Calculated properties

Crystal	Space group	Case	Functional	Remark	Result
clean GaN(10-10)	-	surface Ga atom (bonded to 3 N, and to Cl of the adsorbate; 0.1 Å below the adsorbate-free surface's top heavy atom; one of 2 alike) beside intact adsorbed ZrCl4, coverage 1.01 per nm²	r²SCAN ΔSCF on r²SCAN+rVV10 geometries	its lab check passed, but had no case like this; its calibration, in a metal, may not carry over	core-level Ga 2p3/2 binding energy (from the vacuum level of the adsorbate-free surface, calibrated to one measured line) 1122.55 eV
TS-2 of aqueous HF2⁻ attack, with NH4⁺, cleaving the Al–N bond in Al(OH)2(H2O)-NHAl(OH)2(H2O), an AlN cluster model	-	3 further explicit waters, etchant at 1 mol/L, its parts already together, a path on which the metal first binds the new group; at this point: Al-F forms	ωB97M-V/SMD//B3LYP-D4	-	Al-F Wiberg bond order (forming bond) 0.13
wurtzite AlN co-doped with Sr (8.33% of cation sites) and Ti (8.33% of cation sites)	-	stress-free, one quasi-random Al40Sr4Ti4N48 cell, lowest unconstrained path found for polarization reversal in 48 formula units	LDA	not checked against measurements	switching barrier 73.7 meV per formula unit
amorphous mixed oxide of indium, gallium and zinc in the atomic proportions 4:1:1	-	O atom (bonded to 3 In; 3.53 Å from the defect) at an O vacancy holding one H (charge -1; as H on metal; the missing O was bonded to 2 In, 1 Ga and 1 Zn; nearest metals In at 1.7 Å, Ga at 1.8 Å, Zn at 2.3 Å, In at 2.5 Å and Zn at 3.8 Å)	r²SCAN	not checked against measurements; a learned potential made the glass; metals trap two of the electrons, and in HSE06 such forms are almost never as stable as charge +1; without the cell's charged background, about 0.2 eV higher per unit of positive charge; with the core hole its sign may differ	initial-state O 1s binding-energy shift (relative to its element's mean in the defect-free film) -0.22 eV; initial-state O 1s binding-energy shift (relative to the same atom without the defect) -0.08 eV
Ni(111) with its surface lattice biaxially expanded by 3%	-	-	RPBE	-	work function 4.76 eV
adsorbed SiH3CH3 on Si-terminated Mo3Si(110) carrying 17.7 pre-adsorbed F per nm²	-	1.35 nm² cell	r²SCAN+rVV10//rev-vdW-DF2	the same calculation in rev-vdW-DF2 missed its lab check on clean surfaces; the surface itself rearranges; it binds differently on the clean surface	change in adsorption energy from the clean surface (positive if weaker) 1.29 eV
hafnium zirconate	#7	Al_{Zr}–La_{Zr} complex, polar orthorhombic phase, Hf and Zr in alternate (001) planes, charge -1, spin 1/2, about C1 symmetry, nucleus: Al with 4 O at 1.82 to 1.87 Å, part of the defect, 2.82 Å from the atom with the most spin	DD-PBE0 on HSE06 geometries	this charge is never the stable one; the isotropic part lacks core polarization	isotropic ²⁷Al hyperfine coupling a -11.2 MHz; axial ²⁷Al hyperfine coupling b (A∥ = a + 2b) 0.80 MHz
amorphous oxide of In and Zn in the atomic ratio 1:3	-	O atom (of a hydroxyl; neighbours Zn at 2.00 Å (which has 4 O), Zn at 2.08 Å (4 O), Zn at 2.10 Å (4 O); H at 0.972 Å; 0.97 Å from the defect) at interstitial H (charge -1; as a hydroxyl; nearest metals In at 2.5 Å, Zn at 2.5 Å, Zn at 2.6 Å, Zn at 2.6 Å and Zn at 2.7 Å)	r²SCAN	not checked against measurements; a learned potential made the glass; it may ionize in a larger cell; metals trap two of the electrons, and in HSE06 such forms are almost never as stable as charge +1; includes a lasting rearrangement of the glass; without the cell's charged background, about 0.2 eV higher per unit of positive charge; with the core hole its sign may differ	initial-state O 1s binding-energy shift (relative to its element's mean in the defect-free film) 1.12 eV; initial-state O 1s binding-energy shift (relative to the same atom without the defect) 0.88 eV
adsorbate-free Mo(110)	-	surface Mo atom (bonded to 10 Mo, and to C, O and S of the adsorbate; 0.1 Å above the adsorbate-free surface's top heavy atom) beside intact adsorbed COS, coverage 0.89 per nm²	PBEsol ΔSCF on r²SCAN+rVV10 geometries	its lab check passed, but had no case like this; partly dissociated, with a bond stretched by over 18%; at best metastable, as a reacted form is lower	core-level Mo 3d5/2 binding energy (from the Fermi level, calibrated to one measured line) 227.86 eV; core-level Mo 3d5/2 binding-energy shift (relative to the substrate's own line) -0.03 eV
(Zn, Zr) co-doped layered hexagonal AlN with 16.7% Zn and 16.7% Zr on the cation sites, layers held flat	-	clamped to the wurtzite phase's (0001) plane at +3% biaxial strain, one quasi-random Al32Zn8Zr8N48 cell	HSE06 on r²SCAN+rVV10 geometries	this method missed its lab check	calculated band gap (counting any defect levels) 1.65 eV
amorphous mixed oxide of indium, gallium and zinc in the atomic proportions 1:4:1	-	O atom (bonded to 1 In and 3 Ga; to 3 Ga without the defect; 2.98 Å from the defect) at an O vacancy (charge +2; the missing O was bonded to 1 In and 3 Ga; nearest metals Ga at 2.1 Å, Ga at 2.2 Å, Ga at 2.3 Å, In at 2.5 Å and Ga at 3.1 Å)	r²SCAN	such values missed their lab check; a learned potential made the glass; includes a lasting rearrangement of the glass	quadrupole coupling C_Q of ¹⁷O 3.44 MHz; field-gradient asymmetry η 0.54
reaction Rh(acac)(CO)2* + O* → Rh(acac)(CO)* + CO2* on Rh(100)	-	acac: acetylacetonate	r²SCAN+rVV10//rev-vdW-DF2	the same calculation in rev-vdW-DF2 missed its lab check	activation barrier from the separately adsorbed reactants 1.92 eV
N replacing O, plus added H, near the interface of an amorphous HfO2 layer on amorphous In2O3	-	5.5 Å into the amorphous In2O3 from interface 1	HISS	one site in one model; one charge is only metastable; the glass itself may hold the carrier; the passivant doesn't stay bonded at the defect; includes a wider rearrangement of the stack; an unsure charge correction; the same calculation in HSE06 missed its lab check	transition level above valence band of amorphous In2O3 (+4/+2) 3.32 eV
θ-aluminium oxide	#12	Ga_{Al}–V_{O} complex, charge +1, spin 1/2, on the Al site with 4 O at a mean 1.77 Å and the O site with 3 Al at a mean 1.83 Å, about Cs symmetry, nucleus: Al with 5 O at 1.83 to 1.96 Å, 3.36 Å from the atom with the most spin, mean of 2 alike	HSE06	this charge is never the stable one	quadrupole coupling eQVzz/h of ²⁷Al 8.35 MHz; field-gradient asymmetry η 0.43; net spin on the atom (in its Voronoi cell) 0.076 electrons; net s spin on the atom (in its PAW sphere) 0.002 electrons; net p spin on the atom (in its PAW sphere) 0.006 electrons; net d spin on the atom (in its PAW sphere) 0.004 electrons
Si-terminated hexagonal MoSi2(10-11) slab with F in a subsurface interstitial position	-	1.4 F atoms/nm², most stable site 2.15 to 4.3 Å deep	rev-vdW-DF2	metastable, as a structure with a displaced host atom lies lower	vibrational frequency of F in the fixed host (lowest of three modes) 288 cm⁻¹; vibrational frequency of F in the fixed host (middle of three modes) 335 cm⁻¹; vibrational frequency of F in the fixed host (highest of three modes) 476 cm⁻¹
hydroxylated (101) face of α-cristobalite SiO2 with 4.9 OH nm⁻² present as single silanols	-	band of the Hf-O stretch of OH bonded to Hf and Zr (mixed with the skeletal bend at Zr bonded to three Cl and two O; one mode per cell) at the reacting site after the step Hf-O-H* + ZrCl4 → Hf-O-ZrCl3* + HCl (earlier: HfCl4 binds at O-H and loses Cl as HCl, then H2O replaces the grafted group's Cl with OH, releasing HCl (three times)), 1.6 nm² cell	r²SCAN+rVV10	not checked against measurements; the product may have lower forms	infrared intensity (per cell, field normal to the surface) 1.3 km/mol
gas-phase ligand exchange between Pt(CH3)2(CO)2 and SiCl(CH3)3 to form Pt(CH3)Cl(CO)2 and Si(CH3)4	-	-	transition-state theory with Eckart tunneling on PBE0-D3(BJ)//ωB97X-D3(BJ)	not checked against measurements	log10 of the rate constant in cm³ molecule⁻¹ s⁻¹ (100 °C, high-pressure limit) -43.5; log10 of the rate constant in cm³ molecule⁻¹ s⁻¹ (200 °C, high-pressure limit) -37.7; log10 of the rate constant in cm³ molecule⁻¹ s⁻¹ (300 °C, high-pressure limit) -33.8; log10 of the rate constant in cm³ molecule⁻¹ s⁻¹ (400 °C, high-pressure limit) -31.1
near-interface V_O, amorphous Al2O3 on 1L WSe2	-	4.8 Å into the amorphous Al2O3 from interface 1, at a site bonded to 3 Al	HSE06+D3(BJ)	one site in one model; includes a wider rearrangement of the stack; a lower structure may be missing; this method missed its lab check	effective correlation energy U (charge +1) -1.34 eV
silicon-rich hydrogenated amorphous silicon nitride (SiN:H) with 13% H (modelled as Si52N56H16)	-	reaction Si-N + HCl → Si-Cl + H-N of one molecule with one Si-N bond, at one 1.78 Å bond picked for a low transition state, with the attacked Si bonded to 3 N and 1 Si, and the leaving N to 3 Si at angles of 103° and 113° to the bond	rev-vdW-DF2 on r²SCAN+rVV10 geometries	not checked against measurements; the glass is a bond-switching model	energy of the molecule beside the bond before it reacts (relative to the free gas and the empty glass) -0.38 eV
Si(110) with a full monolayer of H, one bound to each top Si atom	-	O atom (bonded to Ru, and to Si of the surface; one of 2 alike) of intact adsorbed RuO4, coverage 0.80 per nm²	r²SCAN on r²SCAN+rVV10 geometries	at best metastable, as a reacted form is lower; a bond of the surface opens	Bader charge of O (ground state) -1.14 e; range of the initial-state O 1s shifts over the like atoms (highest less lowest) 0.18 eV
Pt interstitial in a-ZrB2	-	relaxed from the largest voids, mean over sites	PBEsol on r²SCAN geometries	not checked against measurements; a learned potential made the glass	solution energy (against bulk Pt) -0.93 eV
MgO	Fm-3m	Al on Mg's site next to interstitial H, charge 0, Cs symmetry	RPBE at r²SCAN's lattice	-	mean distance from H to 3 Mg neighbours (for the defect's H, 78-site cell, one k-point) 1.747 Å; bond length Al-O (the shortest at the defect, 78-site cell, one k-point) 1.807 Å
hydroxylated bixbyite In2O3(111) surface with 3.4 bridging OH groups per nm²	-	surface In atom (bonded to 5 O; 1.5 Å below the adsorbate-free surface's top heavy atom) beside the adsorbed product of the step O-InMe2* + H2O → O-InMe(OH)* + CH4 (earlier: InMe3 binds at O-H and loses Me as CH4), coverage 0.56 per nm²	PBEsol ΔSCF on r²SCAN+rVV10 geometries	its lab check passed, but had no case like this; its calibration, in a metal, may not carry over; the product may have lower forms	core-level In 3d5/2 binding energy (from the vacuum level of the adsorbate-free surface, calibrated to one measured line) 448.67 eV
Hf-substituted ZnO (P63mc, Zn-site dopant fraction 6.25%, dopant concentration 2.6×10²¹ cm⁻³)	-	periodic array of neutral dopants, at the undoped r2SCAN lattice, site symmetry 3m, no spin-orbit coupling	LAK on r²SCAN geometries	not checked against measurements; another form is close in energy, and other methods may prefer it	dopant scattering potential for electrons (rms matrix element times cell volume, between states 0.60 Å⁻¹ apart and 1.05 eV from the band edge) 40 eV Å³